Simulation summary

r²SCAN+rVV10 shifted to the HSE06 gap run on C12H13Cl3O (P2_1) finished: n(589 nm) at 18° from c = 1.66, refractive index n along [010] at λ = 589 nm = 1.78, n (λ = 589 nm, E at 41° to a) = 1.85
r²SCAN shifted to the HSE06 gap run on Ca2AgTaO6 (P21/m) finished: n(589 nm) at 23° from c = 2.48, refractive index n along [010] at λ = 589 nm = 3.15, n (λ = 589 nm, E at 35° to a) = 4.14
r²SCAN+U shifted to the HSE06 gap run on ZnNiMoO(PO4)2 (Pnma) finished: index of refraction along a at a wavelength of 589 nm = 1.94, refractive index n along [010] at λ = 589 nm = 1.92, index of refraction along c at a wavelength of 589 nm = 1.96
r²SCAN+rVV10 shifted to the HSE06 gap run on C12H12GdNaO12 (C222_1) finished: index of refraction along a at a wavelength of 589 nm = 1.73, refractive index n along [010] at λ = 589 nm = 1.83, index of refraction along c at a wavelength of 589 nm = 1.59
r²SCAN+rVV10 shifted to the HSE06 gap run on PbI2 (P6_3mc) finished: n⊥c (λ = 589 nm) = 2.68, index of refraction along c at a wavelength of 589 nm = 2.62; vs measured: PbI2 (P-3m1): refractive index 2.8 (at 589 nm, in the basal plane), refractive index 2.13 (at 589 nm, along c)
r²SCAN+rVV10 shifted to the HSE06 gap run on Na3ErBi2Se6 (C2/m) finished: refractive index along c* at a wavelength of 589 nm = 2.97, index of refraction along a at a wavelength of 589 nm = 3.35, refractive index n along [010] at λ = 589 nm = 3.36
r²SCAN+U shifted to the HSE06 gap run on BiCo(PO4)2 (P-3m1) finished: n⊥c (λ = 589 nm) = 2.30, index of refraction along c at a wavelength of 589 nm = 2.38
r²SCAN+U shifted to the HSE06 gap run on CaCo2F6 (P-31m) finished: n⊥c (λ = 589 nm) = 1.51, index of refraction along c at a wavelength of 589 nm = 1.48
r²SCAN shifted to the HSE06 gap run on LiPO3 (P2_1/c) finished: refractive index n along [010] at λ = 589 nm = 1.53, n(589 nm) at 5° from c = 1.54, refractive index at 589 nm nearly normal to the bc plane = 1.55
r²SCAN shifted to the HSE06 gap run on AgTiF5 (C2/c) finished: index of refraction along c at a wavelength of 589 nm = 1.60, refractive index n along [010] at λ = 589 nm = 1.76, refractive index at 589 nm normal to the bc plane = 1.79
r²SCAN shifted to the HSE06 gap run on GeRuTe (P2_1/c) finished: n (λ = 589 nm, E at 13° to a) = 4.24, n(589 nm) at 15° from c = 4.69, refractive index n along [010] at λ = 589 nm = 4.98
r²SCAN+rVV10 shifted to the HSE06 gap run on RbSrI2Br (P4/mmm) finished: n⊥c (λ = 589 nm) = 1.78, index of refraction along c at a wavelength of 589 nm = 1.75
r²SCAN+U+rVV10 shifted to the HSE06 gap run on Na5TiCl8 (Cmmm) finished: index of refraction along a at a wavelength of 589 nm = 1.67, refractive index n along [010] at λ = 589 nm = 1.65, index of refraction along c at a wavelength of 589 nm = 1.68
r²SCAN+rVV10 shifted to the HSE06 gap run on Rb2AgSrCl5 (Cmc21) finished: index of refraction along a at a wavelength of 589 nm = 1.71, refractive index n along [010] at λ = 589 nm = 1.69, index of refraction along c at a wavelength of 589 nm = 1.69
r²SCAN+rVV10 shifted to the HSE06 gap run on Tl3GdS3 (P21/m) finished: n(589 nm) at 39° from c = 3.08, refractive index n along [010] at λ = 589 nm = 3.11, n (λ = 589 nm, E at 46° to a) = 3.25
r²SCAN+rVV10 shifted to the HSE06 gap run on HI (C2/c) finished: refractive index along c* at a wavelength of 589 nm = 1.73, refractive index n along [010] at λ = 589 nm = 2.04, index of refraction along a at a wavelength of 589 nm = 2.04